- Si(100)-(2×1) with 0.5 ML NH2 and 0.5 ML H (one of each on every dimer, NH2 all on one side of the row), band of the wag of NH2 bonded to Hf and Si (mixed with the C-C stretch of CH3 bonded to C; N-C stretch of CH2 bonded to C and N; one mode per cell) at the reacting site after the step N-H* + Hf(NEtMe)4 → N-Hf(NEtMe)3* + HNEtMe, 1.2 nm² cell: r²SCAN+rVV10 (remark: the product may have lower forms) contrib. of named motion to band 23 %
- dissociation of adsorbed Al(C2H5)I2 into adsorbed AlI2 and C2H5 on the Al-terminated (110) surface of D0₂₃ ZrAl3: RPBE//rev-vdW-DF2 (remark: the saddle has no imaginary mode on a rigid slab) intrinsic activation energy of the surface step, from the adsorbed reactant 0.29 eV, transition-state energy referenced to the vapor-phase reactant -0.82 eV
- wurtzite GaN (space group #186), Fe on the Ga site paired with B on the Ga site, in its lowest form at each charge: DD-r²SCAN (remark: not checked against measurements) relaxation volume for q = -1, E_F at the VBM -10.0 Å^3, relaxation volume in charge state -1 with the Fermi level at the conduction band minimum -16.0 Å^3, strain derivative of the defect formation energy, dE_f/dε, for biaxial tension in the (001) plane, q = -1, E_F at the VBM 215 meV/%, lowest slope of formation energy vs. tensile strain among defect orientations, uniaxial stress along [100], charge -1, Fermi level at the valence band maximum 45 meV/%, max. dE_f/dε over orientations (uniaxial stress ∥ [100], tensile ε > 0, q = -1, E_F = E_VBM) 91 meV/%
- anatase O2Ti, Y on the Ti site paired with N on the O site, charge +1, spin 1/2, about Cs symmetry, nucleus: N with 1 O at 1.34 Å, 2 Ti at 1.98 to 2.13 Å and 1 Y at 2.42 Å, part of the defect and with the most spin: DFT-HSE06 smallest-magnitude principal value of the ¹⁴N hyperfine tensor -7.97 MHz, principal component of A(¹⁴N) with the second-largest magnitude -11.7 MHz, principal ¹⁴N hyperfine coupling constant of largest magnitude 96.0 MHz, core polarisation term of the ¹⁴N isotropic HFCC -35.9 MHz
- decomposition of adsorbed Ru(PF3)5 to adsorbed Ru(PF3)4 and adsorbed PF3 on Ru(0001) with 7.5 preadsorbed H atoms per nm², 1.59 nm² cell: optB88-vdW//rev-vdW-DF2 (remark: the same calculation in rev-vdW-DF2 missed its lab check on clean surfaces' barriers; the barrier may be too high, as the path starts above the reactants' lowest state; no saddle was found on the path; the clean surface's value is doubtful) gas-referenced peak energy of the proposed pathway relative to that on the bare surface 0.61 eV
- N substituting for O near the interface of Al2O3 on Al0.25Ga0.75N(0001), 1.7 Å into the amorphous Al2O3 from interface 2, the N face, (000-1), of Al0.25Ga0.75N against Al2O3, at a site bonded to 3 Al: DFT-HSE06 (remark: one site in one model; a metastable level; includes a wider rearrangement of the stack; not converged with the cell's size; this method missed its lab check; includes rebonding) vertical trap level above E_V of Al0.25Ga0.75N, charge state +2 → +1 2.82 eV, structural relaxation energy after vertical charging, q = +2 to q = +1 1.67 eV, vertical trap level above E_V of Al0.25Ga0.75N, charge state +1 → +2 -0.25 eV, structural relaxation energy after vertical charging, q = +1 to q = +2 1.40 eV, total mass-weighted displacement, +2/+1 7.7 amu^½ Å
- hydroxylated monoclinic HfO2(-111) surface (2.3 terminal OH/nm², 2.3 bridging OH/nm²), Cl atom (in CH3Cl2Si; bonded to Si; accepting an H bond from O) of reacted SiMeCl3 (split into CH3Cl2Si (on Hf and O) and Cl (on Hf)), coverage 0.76 per nm²: PBEsol ΔSCF on r²SCAN+rVV10 geometries (remark: not checked against measurements; other products may be lower) core-level Cl 2p3/2 binding-energy shift (relative to Cl bonded to Si in gaseous SiMeCl3) -1.11 eV
- Mo(C6H6)(CO)3 on H/Mo(110) at an H precoverage of 11.4 atoms/nm², 1.75 nm² cell: RPBE//rev-vdW-DF2 (remark: the same calculation in rev-vdW-DF2 missed its lab check on clean surfaces) surface binding energy of the adsorbate, E_b (negative if bound) -1.75 eV